Calculated properties

When the (110) surface of NaAlSe2 (I-42d) (7.0 Å film) is calculated with r2SCAN, the calculated VBM–CBM gap is 3.13 eV.